First-principles data

trigonal Si2SbAsTe5 in P3m1, using the Ge2SbAsTe5 cell parameters by rev-vdW-DF2 → mean distance to the nearest neighbour 2.935 Å, mean distance from the Si site to its 6 nearest neighbours 2.938 Å